First-principles data

When cubic bismuth magnesium oxide (BiMg₂O₄) [Fd3̄m] is calculated with a symmetry test for polarity (on r²SCAN's structure), the theoretical polarization switching field is 0 MV/cm. We ran a symmetry test for polarity (on r²SCAN's structure) on SrBi2O6 [P-31m] and found that its theoretical polarization switching field is 0 MV/cm.